DFT results

Task: estimate the DFT (r2SCAN) result for tetragonal CdFeTi$_{4}$ [P4/mmm, no. 123].
Answer: atomic volume 16 Å³/atom